DFT results

fcc Cu(100) roughened by 0.75 monolayer of its own atoms on random lattice sites, mean of 2 samples, 102 Å² surface cell; DFT (r2SCAN) (remark: not checked against measurements); k∥-conserving fraction of electron reflection 0.55; interband reflection probability of electrons 0.00